Compound, Space group, experiment, Method, Result
Cs2AgBiBr6, Fm-3m, -, AM05, E_f -1.10 eV per atom
Cr, Im-3m, "C44 = 100.8 GPa (single crystal, 300 K)", PBEsol, elastic constant C33 540 GPa; elastic constant C44 107 GPa; elastic constant C66 107 GPa